Relaxed structures from a DFT study of these cases:
- an O vacancy with added N near the interface of amorphous HfO2 on amorphous In3GaZn2O8
- an O vacancy near the interface of amorphous HfO2 on amorphous In3GaZn2O8

They can include metastable forms and reference structures, such as a clean host or a free molecule. Learned potentials proposed many of the starting structures, and made any amorphous part.

A periodic cell (Ga10Hf40In30NO159Zn20, charge +5, net moment 2 μB), relaxed in r2SCAN:
260
Lattice="11 0 0 0 11 0 0 0 26.6804" pbc="T T T"
O 6.08 8.334 0.119
In 1.622 9.197 0.178
O 4.428 5.545 0.421
O 4.34 0.104 0.598
Ga 0.923 4.157 0.663
O 10.29 5.333 0.716
O 3.361 8.164 0.657
O 7.86 10.585 0.716
Zn 4.928 1.88 1.125
O 0.106 7.896 1.072
In 9.505 2.416 1.171
O 7.04 5.524 1.491
O 1.807 5.372 1.71
Zn 6.802 7.512 1.753
In 9.769 9.614 1.766
O 0.796 10.378 1.76
O 0.541 2.884 2.025
In 4.516 9.512 1.963
In 3.612 6.324 2.201
O 6.484 2.389 2.337
O 8.618 7.856 2.262
In 1.737 1.161 2.414
Zn 5.913 4.239 2.352
In 8.893 5.528 2.409
Ga 0.718 6.679 2.367
O 9.267 0.676 2.49
Zn 7.298 0.557 2.593
O 3.575 2.207 2.559
O 5.17 7.664 2.823
O 9.076 3.478 2.925
O 2.114 7.527 3.191
O 3.022 10.495 3.156
O 5.799 10.642 3.34
O 4.669 4.98 3.592
O 10.549 6.072 3.624
Zn 4.303 0.773 3.901
In 1.477 9.318 3.875
O 10.32 9.396 3.912
Zn 7.642 2.72 4.017
Zn 3.468 3.45 4.083
In 0.067 3.787 4.055
O 0.705 1.482 4.314
O 7.911 5.811 4.309
In 9.889 0.401 4.579
In 9.112 7.671 4.55
O 7.86 0.835 4.84
O 1.935 4.242 4.835
In 5.704 6.694 4.754
O 7.136 8.246 4.899
O 3.529 1.695 5.396
In 6.586 10.086 5.371
O 7.092 3.272 5.744
O 9.841 3.85 5.689
O 3.799 7.145 5.69
Ga 8.125 4.845 5.917
O 1.797 9.479 5.888
O 4.641 10.023 6.184
In 1.506 1.296 6.298
In 2.612 5.523 6.348
O 6.313 5.66 6.423
O 10.598 0.233 6.538
O 9.822 8.088 6.474
Ga 3.352 8.695 6.59
Ga 4.246 0.706 6.879
Zn 5.524 3.795 6.948
In 7.626 1.589 7.024
Zn 0.203 9.318 7.016
O 7.457 10.523 7.199
O 5.571 1.781 7.425
O 3.815 4.393 7.54
O 8.806 5.448 7.536
O 0.981 5.751 7.522
In 10.604 4.153 7.719
O 2.738 0.482 7.847
Ga 9.14 7.213 7.918
O 0.859 2.416 7.966
O 9.108 2.484 8.103
Zn 6.37 6.229 8.228
O 2.922 8.247 8.319
In 10.323 0.744 8.621
O 7.543 7.731 8.746
O 6.336 4.228 8.835
O 0.512 9.924 8.862
Zn 1.471 6.899 9.038
In 7.046 9.825 9.106
O 10.404 7.204 9.27
Zn 5.424 1.442 9.448
Zn 2.121 2.112 9.409
In 2.659 9.948 9.532
O 7.3 1.319 9.645
In 4.326 4.594 9.606
O 4.971 10.507 9.586
In 8.045 3.537 9.742
O 9.075 10.183 9.739
O 10.098 4.387 9.826
O 3.989 2.566 9.887
O 5.291 6.566 9.856
O 2.654 5.784 10.263
Ga 10.516 8.948 10.272
O 10.459 1.319 10.595
O 2.329 0.584 10.74
O 1.333 8.167 10.722
Ga 9.838 6.062 10.776
In 7.037 7.211 11.016
O 8.038 5.409 11.143
In 3.781 7.335 11.111
In 8.501 0.712 11.241
O 6.677 9.235 11.177
O 1.659 3.041 11.251
O 9.204 7.806 11.349
In 10.61 3.172 11.615
O 3.562 9.283 11.649
Ga 5.168 10.242 11.557
O 8.51 2.826 11.734
Zn 0.79 0.502 11.868
In 3.624 2.014 11.935
O 4.075 4.17 12.067
In 2.054 4.888 12.116
O 5.479 0.979 12.237
O 10.896 5.367 12.192
O 10.839 9.825 12.153
O 5.412 6.853 12.55
Zn 8.048 4.355 12.84
In 1.34 8.429 12.814
O 8.109 10.844 13.037
In 9.146 8.906 13.131
O 10.783 1.605 13.244
Ga 5.044 5.173 13.223
O 2.606 6.675 13.207
O 2.626 1.045 13.552
O 6.415 4.092 13.73
O 5.273 9.944 13.705
O 10.713 7.586 13.923
O 1.226 3.979 13.962
O 7.737 7.761 14.039
Zn 5.886 8.12 13.994
Hf 6.447 0.449 14.247
Zn 3.434 10.396 14.321
O 9.162 4.727 14.377
Hf 10.975 5.658 14.369
Zn 9.828 0.643 14.668
Hf 1.279 2.071 14.66
O 2.248 8.824 14.716
O 5.144 1.924 15.048
O 4.364 5.285 14.981
Hf 3.177 6.968 15.285
O 8.222 0.113 15.448
O 0.581 0.107 15.483
Zn 8.269 6.719 15.501
O 10.334 2.488 15.572
Hf 5.809 3.839 15.677
O 4.894 8.016 15.66
O 1.482 5.943 15.799
O 7.51 2.619 16.216
O 5.933 10.815 16.229
O 2.423 2.38 16.307
O 7.077 5.3 16.34
O 10.003 5.943 16.327
O 3.236 10.693 16.295
Hf 9.062 3.968 16.359
Hf 1.438 9.729 16.628
Hf 4.376 1.224 16.837
O 7.624 7.846 17.032
O 2.547 7.743 17.237
Hf 5.857 8.918 17.227
Hf 7.817 0.767 17.292
O 10.861 8.296 17.255
O 4.851 3.355 17.373
O 10.861 3.673 17.529
Hf 0.659 6.446 17.597
O 9.609 10.63 17.874
Hf 1.737 3.011 18.042
O 8.461 4.455 18.221
Hf 9.101 8.689 18.241
O 5.961 1.228 18.323
O 5.272 7.27 18.315
Hf 6.965 5.939 18.361
O 7.298 9.968 18.439
O 1.818 10.195 18.544
O 2.029 4.926 18.57
O 3.311 1.801 18.702
O 8.906 1.828 18.671
O 4.726 9.748 18.786
Hf 3.454 8.077 19.101
O 0.653 1.75 19.291
Hf 5.22 2.941 19.402
Hf 9.87 3.483 19.409
O 10.632 5.728 19.369
O 8.295 7.052 19.415
O 5.897 4.821 19.604
O 1.416 7.55 19.597
Hf 9.952 0.305 19.781
Hf 2.519 0.399 20.035
O 10.079 9.082 19.983
Hf 6.188 10.924 20.048
O 3.58 6.463 20.345
Hf 1.552 5.62 20.492
O 6.704 2.124 20.611
O 4.497 0.85 20.723
O 8.597 4.407 20.679
O 2.983 9.416 20.798
O 8.162 10.735 20.835
O 0.491 3.87 20.887
O 4.085 3.467 20.983
Hf 9.358 6.199 21.009
O 0.612 10.912 21.039
O 9.587 2.012 21.135
Hf 0.783 8.832 21.161
O 5.971 9.544 21.609
O 2.296 1.663 21.773
Hf 4.512 5.326 21.812
O 0.198 6.786 21.819
Hf 0.403 2.139 22.03
Hf 7.7 3.138 22.013
O 8.084 7.395 22.022
O 2.408 5.466 22.347
Hf 7.941 9.381 22.326
O 6.468 4.806 22.361
Hf 4.163 2.027 22.545
Hf 4.136 8.99 22.586
O 10.151 9.168 22.657
O 4.968 7.09 22.792
O 2.085 8.393 22.837
O 8.94 5.091 23.023
O 4.139 10.944 23.175
O 6.164 2.154 23.279
O 4.158 3.998 23.464
Hf 7.203 6.281 23.548
O 0.428 3.247 23.721
Hf 1.531 6.649 23.665
O 0.245 0.701 23.785
O 8.614 2.58 23.803
O 6.906 8.313 24.032
O 8.378 10.51 24.004
Hf 10.36 10.005 24.383
O 3.291 1.88 24.56
Hf 9.687 4.118 24.682
O 0.073 5.755 24.801
O 4.045 8.983 24.773
Hf 7.052 1.921 25.03
O 5.803 5.713 25.043
O 3.007 6.173 24.959
Hf 1.294 1.925 25.097
O 0.558 8.367 25.14
Hf 3.96 10.993 25.221
O 6.069 0.159 25.287
O 8.477 5.978 25.332
Hf 4.009 4.205 25.418
Hf 7.223 9.479 25.556
O 1.909 0.038 25.831
Hf 4.539 7.237 25.782
O 9.114 8.75 25.854
O 5.501 2.893 26.11
Hf 10.136 6.993 26.086
O 10.8 2.88 26.2
O 8.23 3.332 26.208
O 2.269 3.517 26.22
O 9.784 0.2 26.44
Zn 7.031 4.915 26.365
N 8.503 0.498 26.558

A periodic cell (Ga10Hf40In30NO159Zn20, charge +5), relaxed in HSE06:
260
Lattice="11 0 0 0 11 0 0 0 26.6804" pbc="T T T"
O 6.147 8.308 0.103
In 1.602 9.238 0.182
O 7.989 10.724 0.505
O 4.396 0.077 0.588
Ga 0.984 4.167 0.63
O 4.503 5.488 0.55
O 3.35 8.201 0.659
O 10.296 5.419 0.778
O 0.07 7.972 1.063
Zn 4.894 1.857 1.161
In 9.541 2.574 1.227
O 7.105 5.615 1.479
O 1.824 5.462 1.593
O 0.716 10.521 1.625
Zn 6.804 7.575 1.801
In 9.803 9.653 1.856
In 4.461 9.553 2.004
O 0.545 2.982 2.062
Zn 5.724 4.386 2.054
In 3.576 6.375 2.262
Ga 0.665 6.683 2.288
O 9.175 0.723 2.411
O 6.404 2.523 2.352
O 8.6 7.989 2.356
In 1.652 1.195 2.463
In 8.88 5.578 2.475
O 3.509 2.182 2.578
Zn 7.237 0.715 2.772
O 5.14 7.721 2.828
O 9.061 3.538 2.984
O 2.046 7.553 3.139
O 2.908 10.487 3.154
O 5.726 10.701 3.362
O 4.67 5.027 3.569
O 10.554 6.125 3.616
Zn 4.186 0.756 3.956
Zn 7.511 2.911 4.007
In 1.475 9.264 3.993
O 10.352 9.487 3.955
Zn 3.47 3.489 4.054
In 0.069 3.878 4.109
O 0.639 1.549 4.338
O 7.927 5.869 4.361
In 9.846 0.48 4.608
In 9.067 7.741 4.587
O 7.82 0.862 4.797
O 1.959 4.332 4.799
In 5.684 6.706 4.779
O 7.08 8.29 4.896
O 3.457 1.7 5.44
In 6.543 10.12 5.399
O 9.858 3.935 5.724
O 3.781 7.158 5.7
O 7.105 3.298 5.793
Ga 8.127 4.88 5.966
O 1.788 9.411 5.962
O 4.601 10.049 6.187
In 1.471 1.335 6.333
In 2.602 5.535 6.386
O 6.306 5.681 6.432
O 10.597 0.245 6.537
O 9.786 8.102 6.489
Ga 3.365 8.689 6.653
Ga 4.198 0.712 6.935
Zn 5.517 3.816 6.992
In 7.572 1.619 7.093
Zn 0.174 9.324 7.054
O 7.429 10.56 7.197
O 5.526 1.797 7.425
O 0.975 5.766 7.544
O 3.816 4.441 7.57
O 8.789 5.464 7.58
In 10.594 4.177 7.763
O 2.68 0.464 7.861
Ga 9.116 7.228 7.945
O 0.851 2.453 7.968
O 9.107 2.489 8.08
Zn 6.353 6.214 8.258
O 2.936 8.25 8.367
In 10.287 0.74 8.618
O 7.507 7.743 8.725
O 6.332 4.217 8.858
O 0.47 9.922 8.886
Zn 1.46 6.894 9.086
In 7.02 9.809 9.105
O 10.372 7.204 9.292
Zn 2.091 2.116 9.44
Zn 5.421 1.456 9.498
O 4.991 10.525 9.549
O 7.306 1.374 9.639
In 4.312 4.582 9.644
In 2.611 9.931 9.571
O 9.031 10.181 9.728
In 8.049 3.537 9.761
O 10.075 4.378 9.843
O 3.97 2.567 9.911
O 5.278 6.532 9.886
O 2.653 5.784 10.291
Ga 10.475 8.942 10.296
O 10.429 1.319 10.556
O 1.294 8.163 10.736
O 2.308 0.577 10.75
Ga 9.806 6.049 10.797
In 7.01 7.187 11.033
O 6.618 9.192 11.148
In 8.499 0.718 11.232
O 1.641 3.064 11.229
O 8.013 5.396 11.151
In 3.784 7.308 11.153
O 9.149 7.789 11.357
Ga 5.145 10.234 11.535
In 10.612 3.133 11.641
O 3.552 9.266 11.574
O 8.514 2.818 11.74
Zn 0.757 0.465 11.861
In 3.57 2.005 11.964
O 4.045 4.157 12.085
In 2.032 4.88 12.128
O 10.792 9.783 12.134
O 5.433 0.967 12.207
O 10.876 5.359 12.19
O 5.404 6.824 12.568
In 1.292 8.394 12.822
Zn 8.027 4.323 12.852
O 8.039 10.808 12.978
In 9.11 8.901 13.134
O 10.822 1.562 13.181
Ga 5.012 5.149 13.245
O 2.605 6.675 13.187
O 2.61 1.077 13.592
O 6.393 4.084 13.743
O 5.217 9.931 13.679
O 1.182 3.981 13.949
O 10.68 7.577 13.916
Zn 5.87 8.124 13.987
O 7.723 7.794 14.093
Hf 6.419 0.415 14.219
Zn 3.379 10.419 14.322
O 9.129 4.731 14.389
Hf 10.947 5.649 14.359
Zn 9.824 0.712 14.691
Hf 1.175 2.082 14.695
O 2.23 8.801 14.706
O 4.347 5.267 14.993
O 5.164 1.9 15.052
Hf 3.174 6.955 15.289
O 8.196 0.121 15.399
O 0.569 0.044 15.482
Zn 8.234 6.65 15.496
O 10.337 2.442 15.627
Hf 5.826 3.823 15.693
O 4.894 7.991 15.662
O 1.474 5.923 15.769
O 7.513 2.619 16.24
O 5.926 10.777 16.213
O 2.419 2.363 16.312
Hf 9.154 3.877 16.337
O 10.001 5.896 16.309
O 3.219 10.663 16.31
O 7.019 5.303 16.381
Hf 1.426 9.687 16.62
Hf 4.365 1.196 16.812
O 7.643 7.798 17.061
O 2.561 7.697 17.232
Hf 5.882 8.882 17.213
Hf 7.832 0.753 17.252
O 10.877 8.209 17.279
O 4.843 3.326 17.376
O 10.962 3.86 17.633
Hf 0.645 6.318 17.58
O 9.622 10.582 17.849
Hf 1.769 3.017 18.039
O 8.486 4.422 18.21
Hf 9.132 8.641 18.238
O 5.974 1.202 18.299
O 5.299 7.25 18.326
Hf 6.997 5.907 18.377
O 7.313 9.951 18.406
O 8.968 1.81 18.625
O 2.114 4.927 18.599
O 1.817 10.148 18.559
O 3.331 1.77 18.7
O 4.744 9.718 18.773
Hf 3.475 8.046 19.073
O 0.67 1.745 19.282
Hf 5.229 2.902 19.374
Hf 9.9 3.483 19.386
O 10.672 5.734 19.436
O 8.339 7.018 19.428
O 5.888 4.798 19.641
O 1.459 7.523 19.625
Hf 9.994 0.289 19.725
Hf 2.544 0.36 20.014
O 10.122 9.07 19.976
Hf 6.204 10.888 19.994
O 3.618 6.461 20.356
Hf 1.597 5.602 20.493
O 6.722 2.083 20.579
O 4.522 0.812 20.708
O 8.631 4.381 20.687
O 3.02 9.387 20.8
O 8.187 10.71 20.78
O 0.529 3.844 20.897
O 4.097 3.413 20.966
Hf 9.411 6.165 21.028
O 0.639 10.9 21.023
O 9.604 1.98 21.13
Hf 0.833 8.807 21.129
O 6.012 9.508 21.568
Hf 4.581 5.274 21.729
O 2.326 1.615 21.77
O 0.261 6.766 21.859
Hf 0.434 2.108 21.986
Hf 7.736 3.072 21.962
O 8.112 7.364 22.005
Hf 7.978 9.353 22.245
O 2.477 5.438 22.347
O 6.518 4.742 22.355
Hf 4.19 1.975 22.507
Hf 4.204 8.928 22.555
O 10.196 9.123 22.61
O 5.077 7.017 22.728
O 2.161 8.351 22.852
O 8.996 5.104 23.019
O 6.187 2.105 23.243
O 4.178 10.878 23.166
O 4.214 3.956 23.44
Hf 7.186 6.256 23.492
Hf 1.587 6.611 23.642
O 0.44 3.205 23.711
O 0.277 0.671 23.793
O 8.603 2.595 23.811
O 6.918 8.293 23.936
O 8.409 10.457 23.954
Hf 10.389 9.957 24.303
O 3.324 1.835 24.528
Hf 9.737 4.112 24.63
O 0.131 5.74 24.836
O 4.189 8.926 24.771
Hf 7.023 1.954 25.006
O 3.067 6.141 24.997
Hf 1.344 1.907 25.079
O 5.821 5.707 25.083
O 0.57 8.37 25.14
Hf 4.006 10.951 25.194
O 6.129 0.148 25.269
O 8.519 5.998 25.299
Hf 4.057 4.195 25.365
Hf 7.198 9.399 25.447
O 1.984 0.011 25.794
O 9.121 8.789 25.829
Hf 4.545 7.216 25.872
O 5.505 2.877 26.109
Hf 10.155 7.006 26.067
O 10.857 2.92 26.222
O 8.266 3.314 26.242
O 2.331 3.485 26.204
O 9.791 0.359 26.335
N 8.572 0.496 26.386
Zn 7.153 4.983 26.359

A periodic cell (Ga10Hf40In30NO159Zn20, charge +4, net moment 1 μB), relaxed in HSE06:
260
Lattice="11 0 0 0 11 0 0 0 26.6804" pbc="T T T"
O 6.1 8.343 0.112
In 1.619 9.227 0.182
O 4.438 5.582 0.427
O 4.372 0.102 0.601
O 3.362 8.206 0.644
Ga 0.94 4.159 0.664
O 7.868 10.604 0.712
O 10.318 5.385 0.75
Zn 4.922 1.882 1.138
O 0.103 7.931 1.067
In 9.526 2.425 1.172
O 7.061 5.538 1.497
O 1.825 5.379 1.697
Zn 6.803 7.524 1.756
In 9.77 9.634 1.78
O 0.782 10.405 1.751
O 0.549 2.899 2.039
In 4.504 9.527 1.971
In 3.613 6.345 2.195
Ga 0.706 6.672 2.326
O 8.619 7.887 2.281
In 1.712 1.164 2.442
O 6.465 2.402 2.369
Zn 5.931 4.26 2.357
In 8.901 5.538 2.42
O 9.259 0.692 2.494
Zn 7.282 0.568 2.609
O 3.551 2.191 2.57
O 5.161 7.682 2.821
O 9.08 3.491 2.909
O 2.099 7.535 3.144
O 2.995 10.486 3.15
O 5.781 10.647 3.356
O 4.665 5 3.575
O 10.557 6.082 3.61
Zn 4.268 0.759 3.922
In 1.469 9.297 3.871
O 10.323 9.408 3.913
Zn 7.675 2.712 4.029
Zn 3.451 3.468 4.053
In 0.071 3.812 4.062
O 0.691 1.489 4.327
O 7.926 5.82 4.313
In 9.095 7.682 4.547
In 9.89 0.401 4.585
O 7.867 0.815 4.84
O 1.938 4.267 4.829
In 5.687 6.699 4.765
O 7.117 8.247 4.889
O 3.504 1.677 5.419
In 6.572 10.08 5.377
O 7.101 3.259 5.749
O 9.846 3.855 5.677
O 3.789 7.126 5.699
Ga 8.12 4.838 5.913
O 1.785 9.417 5.869
O 4.626 10.013 6.174
In 1.498 1.297 6.308
In 2.606 5.508 6.373
O 6.312 5.65 6.407
O 10.611 0.216 6.528
O 9.804 8.069 6.464
Ga 3.342 8.682 6.591
Ga 4.228 0.683 6.903
In 7.595 1.577 7.043
Zn 5.53 3.783 6.968
Zn 0.2 9.295 7.008
O 7.419 10.521 7.201
O 5.55 1.768 7.423
O 8.808 5.434 7.52
O 0.979 5.719 7.537
O 3.83 4.415 7.554
In 10.589 4.132 7.725
O 2.709 0.44 7.838
O 0.859 2.415 7.948
Ga 9.13 7.193 7.913
O 9.105 2.451 8.068
Zn 6.365 6.189 8.234
O 2.903 8.243 8.31
In 10.299 0.711 8.602
O 7.525 7.707 8.715
O 6.342 4.203 8.844
O 0.476 9.893 8.857
Zn 1.465 6.874 9.062
In 7.028 9.779 9.101
O 10.377 7.175 9.273
Zn 2.101 2.096 9.421
Zn 5.426 1.43 9.476
In 2.621 9.911 9.544
In 4.321 4.566 9.623
O 4.994 10.499 9.553
O 7.308 1.353 9.657
In 8.048 3.498 9.749
O 9.039 10.159 9.724
O 10.069 4.351 9.817
O 3.979 2.551 9.902
O 5.284 6.521 9.869
O 2.664 5.769 10.277
Ga 10.486 8.918 10.272
O 10.436 1.302 10.542
O 2.313 0.556 10.732
O 1.303 8.146 10.717
Ga 9.81 6.024 10.773
In 7.018 7.165 11.018
O 8.019 5.374 11.142
O 6.626 9.171 11.145
In 8.511 0.696 11.232
O 1.648 3.048 11.215
In 3.794 7.288 11.151
O 9.159 7.768 11.339
Ga 5.15 10.217 11.532
In 10.616 3.119 11.624
O 3.556 9.247 11.568
O 8.522 2.8 11.738
Zn 0.764 0.457 11.852
In 3.575 1.991 11.952
O 4.051 4.146 12.082
In 2.039 4.867 12.115
O 10.803 9.771 12.113
O 5.432 0.95 12.209
O 10.885 5.341 12.168
O 5.414 6.813 12.562
Zn 8.032 4.308 12.848
In 1.31 8.392 12.806
O 8.046 10.792 12.982
In 9.12 8.888 13.11
O 10.826 1.555 13.175
Ga 5.013 5.141 13.245
O 2.61 6.666 13.179
O 2.614 1.071 13.584
O 6.397 4.08 13.742
O 5.223 9.921 13.682
O 1.196 3.977 13.942
O 10.692 7.57 13.889
Zn 5.875 8.112 13.993
O 7.732 7.789 14.078
Hf 6.417 0.414 14.221
Hf 10.959 5.646 14.342
Zn 3.385 10.417 14.327
O 9.155 4.709 14.37
Zn 9.826 0.717 14.698
Hf 1.18 2.078 14.693
O 2.238 8.799 14.697
O 4.351 5.279 14.99
O 5.173 1.906 15.052
Hf 3.175 6.969 15.296
O 8.185 0.164 15.404
O 0.568 0.042 15.476
Zn 8.249 6.686 15.506
O 10.353 2.447 15.638
Hf 5.833 3.836 15.699
O 4.898 7.999 15.67
O 1.476 5.934 15.77
O 5.921 10.791 16.22
O 2.413 2.369 16.311
O 7.516 2.65 16.257
Hf 9.166 3.892 16.331
O 9.999 5.921 16.279
O 3.22 10.674 16.308
O 7.025 5.33 16.36
Hf 1.43 9.702 16.638
Hf 4.363 1.217 16.819
O 7.646 7.842 17.056
O 2.558 7.722 17.244
Hf 5.872 8.907 17.231
Hf 7.823 0.78 17.268
O 10.867 8.227 17.291
O 4.823 3.327 17.358
O 10.971 3.92 17.623
Hf 0.626 6.326 17.578
O 9.603 10.623 17.86
Hf 1.769 3.05 18.035
O 8.518 4.478 18.192
O 5.967 1.226 18.31
O 5.295 7.274 18.334
Hf 9.126 8.682 18.256
Hf 7.014 5.935 18.355
O 7.301 9.979 18.429
O 8.956 1.857 18.626
O 2.104 4.965 18.613
O 1.796 10.212 18.554
O 3.321 1.807 18.708
O 4.732 9.739 18.79
Hf 3.474 8.063 19.099
O 0.653 1.802 19.264
Hf 5.226 2.934 19.384
Hf 9.902 3.527 19.393
O 10.659 5.781 19.444
O 8.329 7.064 19.437
O 5.94 4.783 19.542
Hf 9.972 0.337 19.748
O 1.459 7.574 19.655
Hf 2.531 0.408 20.027
O 10.109 9.123 19.987
Hf 6.195 10.921 20.026
O 3.619 6.482 20.389
Hf 1.574 5.651 20.506
O 6.715 2.118 20.6
O 4.509 0.858 20.719
O 8.62 4.423 20.684
O 3.001 9.441 20.804
O 8.171 10.743 20.813
O 0.51 3.891 20.906
O 4.133 3.483 20.997
Hf 9.379 6.216 21.039
O 0.625 10.957 21.029
O 9.602 2.023 21.122
Hf 0.804 8.86 21.158
O 5.989 9.558 21.608
O 2.313 1.686 21.762
Hf 4.509 5.336 21.853
O 0.218 6.822 21.861
Hf 0.416 2.157 22.01
Hf 7.698 3.15 21.983
O 8.094 7.423 22.031
Hf 7.957 9.407 22.312
O 6.481 4.83 22.355
O 2.418 5.486 22.37
Hf 4.176 2.03 22.534
Hf 4.157 9.006 22.578
O 10.159 9.199 22.659
O 5 7.102 22.82
O 2.111 8.417 22.847
O 8.952 5.136 23.03
O 4.157 10.952 23.177
O 6.171 2.175 23.276
O 4.163 4.002 23.484
Hf 7.202 6.311 23.542
O 0.42 3.246 23.725
Hf 1.537 6.682 23.667
O 0.264 0.71 23.803
O 8.603 2.618 23.789
O 6.925 8.337 24.032
O 8.383 10.531 24.002
Hf 10.357 10.024 24.382
O 3.29 1.874 24.546
Hf 9.699 4.135 24.661
O 0.088 5.773 24.816
O 4.075 9.003 24.768
Hf 7.053 1.952 25.024
O 3.023 6.194 24.966
Hf 1.31 1.938 25.095
O 5.816 5.728 25.055
O 0.563 8.393 25.147
Hf 3.975 0.006 25.219
O 6.082 0.186 25.284
O 8.495 5.995 25.339
Hf 4.022 4.24 25.427
Hf 7.232 9.503 25.548
Hf 4.551 7.264 25.781
O 9.124 8.774 25.846
O 1.935 0.059 25.852
O 5.504 2.913 26.12
Hf 10.145 7.015 26.084
O 10.818 2.914 26.215
O 8.249 3.341 26.205
O 2.291 3.522 26.223
Zn 7.064 4.941 26.366
O 9.764 0.236 26.459
N 8.489 0.505 26.571
